Compound & System & Theory & Remark & Result \\
\hline
surface step Al(CH3)2Cl(ads) → Al(CH3)Cl(ads) + CH3(ads) on Al/Co-terminated CoAl(110) with a preadsorbed CH2CHCH2 coverage of 3.3 nm⁻² & supercell area of 0.91 nm² & harmonic transition-state theory on r²SCAN+rVV10//rev-vdW-DF2 & the same calculation in rev-vdW-DF2 missed its lab check on clean surfaces' barriers; the barrier may be too high, as the path starts above the reactants' lowest state; the saddle has no imaginary mode on a rigid slab; the slab's lower magnetic state isn't used; may be too fast, as any rise to the separated fragments isn't counted & lg(k_fwd/s⁻¹) at 200 °C 5.2; lg(k_fwd/s⁻¹) at 300 °C 6.4; lg(k_fwd/s⁻¹) at 400 °C 7.2; log10 of the probability of reaction per impinging gas molecule at 300 °C, provided the layer does not block it 0.0 \\
the reaction MoOBr* → MoBr* + O* on Si-terminated Mo5Si3(110) & - & harmonic transition-state theory on RPBE//rev-vdW-DF2 & the saddle has no imaginary mode on a rigid slab & lg(k_fwd/s⁻¹) at 200 °C 12.4; lg(k_fwd/s⁻¹) at 300 °C 12.5; lg(k_fwd/s⁻¹) at 400 °C 12.6; log10 of the site-normalized backward rate constant in s⁻¹ at unit coverages, 300 °C 11.7 \\
reaction Rh(acac)(cod)* → Rh(cyclo[CH2CH2CHCHCH2CHCHCH])(acac)* + H* on Rh(111) precovered with 23.5 B per nm² & 1.57 nm² cell, acac: acetylacetonate, cod: 1,5-cyclooctadiene & harmonic transition-state theory on r²SCAN+rVV10//rev-vdW-DF2 & the same calculation in rev-vdW-DF2 missed its lab check on clean surfaces' barriers; the surface itself rearranges; an adsorbed state may be short-lived; the layer has a lower arrangement that the search missed; the search may have missed a lower arrangement of the layer; the slab's lower magnetic state isn't used; may be too fast, as any rise to the separated fragments isn't counted & lg(k_fwd/s⁻¹) at 200 °C -5.7; lg(k_fwd/s⁻¹) at 300 °C -2.5; lg(k_fwd/s⁻¹) at 400 °C -0.1 \\
CH3CH2I* → CH2CH2I* + H* on Ir(111) with 2.5 Me-amd per nm² & 1.61 nm² cell, Me-amd: N,N'-dimethylacetamidinate & harmonic transition-state theory on r²SCAN+rVV10//rev-vdW-DF2 & the same calculation in rev-vdW-DF2 missed its lab check on clean surfaces' barriers & lg(k_fwd/s⁻¹) at 200 °C 5.2; lg(k_fwd/s⁻¹) at 300 °C 6.5; lg(k_fwd/s⁻¹) at 400 °C 7.4; log10 of the site-normalized backward rate constant in s⁻¹ at unit coverages, 300 °C 4.5; log10 of the probability of reaction per impinging gas molecule at 300 °C, provided the layer does not block it -2.2 \\
TaCl5* → TaCl4* + Cl* on Ta-precovered, Si-terminated TaSi2(10-12) (17.7 Ta/nm²) & supercell area of 1.53 nm² & harmonic transition-state theory on r²SCAN+rVV10//rev-vdW-DF2 & the same calculation in rev-vdW-DF2 missed its lab check on clean surfaces' barriers; the surface itself rearranges; an adsorbed state may be short-lived; it may split as it lands; the layer has a lower arrangement that the search missed; may be too fast, as any rise to the separated fragments isn't counted & lg(k_fwd/s⁻¹) at 200 °C 11.1; lg(k_fwd/s⁻¹) at 300 °C 11.3; lg(k_fwd/s⁻¹) at 400 °C 11.5 \\
CHNH* → CH* + NH* on Al-terminated NiAl(100) & - & harmonic transition-state theory on rev-vdW-DF2 & this method missed its lab check on barriers & lg(k_fwd/s⁻¹) at 200 °C 2.3; lg(k_fwd/s⁻¹) at 300 °C 4.3; lg(k_fwd/s⁻¹) at 400 °C 5.8; log10 of the site-normalized backward rate constant in s⁻¹ at unit coverages, 300 °C 2.2 \\
the reaction Ru(EtCp)(dmpd)* → Ru(cyclo[C(CH2CH3)CCHCHCH])(dmpd)* + H* on Ru(10-15) precovered with 1.2 dmpd per nm² & 1.69 nm² cell, dmpd: 2,4-dimethylpentadienyl & harmonic transition-state theory on RPBE//rev-vdW-DF2 & may be too fast, as any rise to the separated fragments isn't counted; the reactant is unbound in this method, so this means little & lg(k_fwd/s⁻¹) at 200 °C 10.3; lg(k_fwd/s⁻¹) at 300 °C 10.8; lg(k_fwd/s⁻¹) at 400 °C 11.1 \\
the reaction SiClCH2CHCH2* → SiCH2CHCH2* + Cl* on Co/Si-terminated CoSi2(110) & - & harmonic transition-state theory on rev-vdW-DF2 & this method missed its lab check on barriers; the surface itself rearranges & lg(k_fwd/s⁻¹) at 200 °C 6.3; lg(k_fwd/s⁻¹) at 300 °C 7.6; lg(k_fwd/s⁻¹) at 400 °C 8.5 \\
reaction SiHCl3* → SiHCl2* + Cl* on Si-terminated MnP-type RhSi(011) (axes b < a < c) precovered with 3.8 CH2CHCH2 per nm² & supercell area of 1.58 nm² & harmonic transition-state theory on RPBE//rev-vdW-DF2 & the layer has a lower arrangement that the search missed; the layer rearranges into a higher form than its reference, and a lower one may exist; the saddle is mainly another motion than the bond's breaking; may be too fast, as any rise to the separated fragments isn't counted; further bonds break past the saddle & lg(k_fwd/s⁻¹) at 200 °C 2.2; lg(k_fwd/s⁻¹) at 300 °C 3.9; lg(k_fwd/s⁻¹) at 400 °C 5.1 \\
the reaction MoO(acac)2(OH)* → MoO(acac)2* + OH* on Mo(111) & acac: acetylacetonate & harmonic transition-state theory on RPBE//rev-vdW-DF2 & close to its periodic image, so may depend on the cell's size & lg(k_fwd/s⁻¹) at 200 °C 11.4; lg(k_fwd/s⁻¹) at 300 °C 11.8; lg(k_fwd/s⁻¹) at 400 °C 12.1; log10 of the site-normalized backward rate constant in s⁻¹ at unit coverages, 300 °C 9.4 \\
the reaction ZrI4* + AlCl3* → AlCl3I* + ZrI3* on Al-terminated D023-ZrAl3(110) & - & harmonic transition-state theory on RPBE//rev-vdW-DF2 & - & log10 of the forward reaction rate per site in s⁻¹ at unit coverages and 200 °C -10.3; log10 of the forward reaction rate per site in s⁻¹ at unit coverages and 300 °C -6.3; log10 of the forward reaction rate per site in s⁻¹ at unit coverages and 400 °C -3.6; log10 of the site-normalized backward rate constant in s⁻¹ at unit coverages, 300 °C 0.7 \\
reaction Ru(acac)* + H* → Ru* + Hacac* on Al/Ru-terminated RuAl(110) & Hacac: acetylacetone (enol), acac: acetylacetonate & harmonic transition-state theory on RPBE//rev-vdW-DF2 & the saddle is only one stage's, and another may be higher; a much lower path may exist; DFT didn't follow the whole path & log10 of the forward reaction rate per site in s⁻¹ at unit coverages and 200 °C -8.3; log10 of the forward reaction rate per site in s⁻¹ at unit coverages and 300 °C -4.6; log10 of the forward reaction rate per site in s⁻¹ at unit coverages and 400 °C -2.0; log10 of the site-normalized backward rate constant in s⁻¹ at unit coverages, 300 °C 4.3 \\
reaction SiCl4* → SiCl3* + Cl* on Si-terminated C54-TiSi2(111) precovered with 10.3 Cl per nm² & supercell area of 1.36 nm² & harmonic transition-state theory on r²SCAN+rVV10//rev-vdW-DF2 & the same calculation in rev-vdW-DF2 missed its lab check on clean surfaces' barriers; the surface itself rearranges; the layer rearranges into a lower form than its reference; an adsorbed state may be short-lived; the layer has a lower arrangement that the search missed; the barrier may be too high, as the path starts above the reactants' lowest state; counts from the reactant's rearranged layer; the top may be too high, as its layer is in a higher form than the reactant's; may include a further rebuilding of the surface; the barrier may be too low, as DFT didn't follow the whole path; may be too fast, as any rise to the separated fragments isn't counted & lg(k_fwd/s⁻¹) at 200 °C -11.8; lg(k_fwd/s⁻¹) at 300 °C -7.4; lg(k_fwd/s⁻¹) at 400 °C -4.4 \\
elementary step *CH2N → *CH2 + *N on the Ni/Si-terminated (010) facet of NiSi in the cell setting with b < a < c & - & harmonic transition-state theory on optB88-vdW//rev-vdW-DF2 & the same calculation in rev-vdW-DF2 missed its lab check on barriers & lg(k_fwd/s⁻¹) at 200 °C 0.9; lg(k_fwd/s⁻¹) at 300 °C 3.1; lg(k_fwd/s⁻¹) at 400 °C 4.7; log10 of the site-normalized backward rate constant in s⁻¹ at unit coverages, 300 °C -5.6 \\
SiH3Cl* → SiH2Cl* + H* on Cl-precovered, Si-terminated NiSi2(111) (9.5 Cl/nm²) & supercell area of 1.15 nm² & harmonic transition-state theory on optB88-vdW//rev-vdW-DF2 & the same calculation in rev-vdW-DF2 missed its lab check on clean surfaces' barriers; the surface itself rearranges; the layer rearranges into a higher form than its reference, and a lower one may exist & lg(k_fwd/s⁻¹) at 200 °C -8.4; lg(k_fwd/s⁻¹) at 300 °C -5.0; lg(k_fwd/s⁻¹) at 400 °C -2.6; log10 of the site-normalized backward rate constant in s⁻¹ at unit coverages, 300 °C 3.6; log10 of the probability of reaction per impinging gas molecule at 300 °C, provided the layer does not block it -16.9 \\
reaction HfCpCl3* → HfCpCl2* + Cl* on Hf/N-terminated HfN(100) & - & harmonic transition-state theory on r²SCAN+rVV10//rev-vdW-DF2 & the same calculation in rev-vdW-DF2 missed its lab check on barriers & lg(k_fwd/s⁻¹) at 200 °C 9.3; lg(k_fwd/s⁻¹) at 300 °C 9.9; lg(k_fwd/s⁻¹) at 400 °C 10.3; log10 of the site-normalized backward rate constant in s⁻¹ at unit coverages, 300 °C 7.8; log10 γ at 300 °C, γ = reaction probability per gas-surface collision 0.0 \\
the reaction Al(C2H5)3* → Al(C2H5)2* + C2H5* on Al/Sc-terminated Al3Sc(111) precovered with 5.2 I per nm² & 1.16 nm² cell & harmonic transition-state theory on optB88-vdW//rev-vdW-DF2 & the same calculation in rev-vdW-DF2 missed its lab check on clean surfaces' barriers; the saddle has no imaginary mode on a rigid slab; may be too fast, as any rise to the separated fragments isn't counted & lg(k_fwd/s⁻¹) at 200 °C 6.7; lg(k_fwd/s⁻¹) at 300 °C 7.5; lg(k_fwd/s⁻¹) at 400 °C 8.1 \\
the reaction Al(C2H5)2F* → Al(C2H5)2* + F* on Al-terminated Ni2Al3(10-11) & - & harmonic transition-state theory on optB88-vdW//rev-vdW-DF2 & the same calculation in rev-vdW-DF2 missed its lab check on barriers & lg(k_fwd/s⁻¹) at 200 °C 5.9; lg(k_fwd/s⁻¹) at 300 °C 7.0; lg(k_fwd/s⁻¹) at 400 °C 7.8; log10 of the site-normalized backward rate constant in s⁻¹ at unit coverages, 300 °C 8.9; log10 γ at 300 °C, γ = reaction probability per gas-surface collision 0.0 \\
the reaction Sc(CH3C(O)CHC(CH2)O)(acac)2* → Sc(acac)2* + CH3C(O)CHC(CH2)O* on Sc/Si-terminated ScSi(010) (axes c < a < b) & acac: acetylacetonate & harmonic transition-state theory on rev-vdW-DF2 & this method missed its lab check on barriers; the saddle has no imaginary mode on a rigid slab & lg(k_fwd/s⁻¹) at 200 °C 4.4; lg(k_fwd/s⁻¹) at 300 °C 5.9; lg(k_fwd/s⁻¹) at 400 °C 6.9; log10 of the site-normalized backward rate constant in s⁻¹ at unit coverages, 300 °C -2.1 \\
reaction Al(CH3)* → Al* + CH3* on Al-terminated Al3Ta(110) precovered with 9.3 C per nm² & supercell area of 1.4 nm² & harmonic transition-state theory on optB88-vdW//rev-vdW-DF2 & the same calculation in rev-vdW-DF2 missed its lab check on clean surfaces' barriers; the surface itself rearranges; the layer rearranges into a lower form than its reference; the layer has a lower arrangement that the search missed; counts from the reactant's rearranged layer; the top may be too high, as its layer is in a higher form than the reactant's; the search may have missed a lower arrangement of the layer; may include a further rebuilding of the surface & lg(k_fwd/s⁻¹) at 200 °C 11.3; lg(k_fwd/s⁻¹) at 300 °C 11.4; lg(k_fwd/s⁻¹) at 400 °C 11.5 \\
surface step CHOH* → CH* + OH* on aluminum/copper-terminated θ-CuAl2(101) & - & harmonic transition-state theory on r²SCAN+rVV10//rev-vdW-DF2 & the same calculation in rev-vdW-DF2 missed its lab check on barriers & lg(k_fwd/s⁻¹) at 200 °C 9.6; lg(k_fwd/s⁻¹) at 300 °C 10.3; lg(k_fwd/s⁻¹) at 400 °C 10.9; log10 of the site-normalized backward rate constant in s⁻¹ at unit coverages, 300 °C -4.2 \\
cyclo[CH(SiCl2)CHCHCHCH]* → cyclo[CH(SiCl)CHCHCHCH]* + Cl* on the Si-terminated HfSi(210) surface (b < c < a setting) & - & harmonic transition-state theory on r²SCAN+rVV10//rev-vdW-DF2 & the same calculation in rev-vdW-DF2 missed its lab check on barriers & lg(k_fwd/s⁻¹) at 200 °C 11.9; lg(k_fwd/s⁻¹) at 300 °C 12.1; lg(k_fwd/s⁻¹) at 400 °C 12.2; log10 of the site-normalized backward rate constant in s⁻¹ at unit coverages, 300 °C 7.6 \\
H-elimination step cyclo[C(CF3)CHC(CF3)OSiHO]* → cyclo[C(CF3)CHC(CF3)OSiO]* + H* on an Cu(111) slab & - & harmonic transition-state theory on optB88-vdW//rev-vdW-DF2 & the same calculation in rev-vdW-DF2 missed its lab check on barriers & lg(k_fwd/s⁻¹) at 200 °C 7.9; lg(k_fwd/s⁻¹) at 300 °C 8.9; lg(k_fwd/s⁻¹) at 400 °C 9.7; log10 of the site-normalized backward rate constant in s⁻¹ at unit coverages, 300 °C 11.2 \\
step in which adsorbed cyclo[CH(SiI)CHCHCHCH] gives up I to the Mo/Si-terminated MoSi2(110) surface of tetragonal MoSi2, leaving cyclo[CH(Si)CHCHCHCH]* & - & harmonic transition-state theory on r²SCAN+rVV10//rev-vdW-DF2 & the same calculation in rev-vdW-DF2 missed its lab check on barriers; no saddle, as the path falls straight to the products & lg(k_fwd/s⁻¹) at 200 °C 10.1; lg(k_fwd/s⁻¹) at 300 °C 10.8; lg(k_fwd/s⁻¹) at 400 °C 11.3; log10 of the site-normalized backward rate constant in s⁻¹ at unit coverages, 300 °C 11.6 \\